We ran r2SCAN on the (0 1 0) surface plane of MgZn2Te3 (Cc) and found that its surface energy σ is 0.33 J m⁻².